Simulation summary

When the reaction O-H* + Mo(NtBu)2(NMe2)2 → O-Mo(NtBu)(NHtBu)(NMe2)2* (Mo(NtBu)2(NMe2)2 = bis(tert-butylimido)bis(dimethylamido)molybdenum) on amorphous SiO2 with 4.1 OH per nm² (1.45 nm² cell) is calculated with r2SCAN+rVV10 (remark: one patch of a glass that a learned potential made; the reference surface relaxed to a lower form; the slab has a lower form), the H–N separation at the saddle point for the bond that forms is 1.35 Å, the Mo–O separation at the saddle point for the bond that forms is 3.40 Å, the d_TS(O–H) of the bond cleaved in the reaction is 1.16 Å and the lower limit of the transition-state imaginary frequency is 618 1/cm.

When the reaction IiPr → C9H15N2* + H* (by C-H scission, with the H going to the surface's N; IiPr = 1,3-diisopropylimidazol-2-ylidene) on TiN(100) (clean surface) (1.16 nm² supercell) is calculated with r2SCAN+rVV10 (remark: crowded by its periodic images), the H–N separation at the saddle point for the bond that forms is 1.22 Å, the d_TS(C–H) of the bond cleaved in the reaction is 1.54 Å and the lower limit of the transition-state imaginary frequency is 970 1/cm.

When the reaction N-SiH2(NEt2)* + H → N-SiH2* + HNEt2 (ligand's removal by a hydrogen atom; following N-H* + SiH2(NEt2)2 → N-SiH2(NEt2)* + HNEt2; the grafted Si is bonded to one NH of the surface) on β-Si3N4(0001), surface coverage 6.0 NH2 nm⁻² and 6.0 NH nm⁻² (1.50 nm² surface cell) is calculated with r2SCAN+rVV10 (remark: the saddle covers only part of the step), the TS distance between the H and N atoms that become bonded is 1.29 Å, the d(Si–N) at the TS (bond cleaved) is 1.81 Å and the lower bound on the TS imaginary frequency is 1219 1/cm.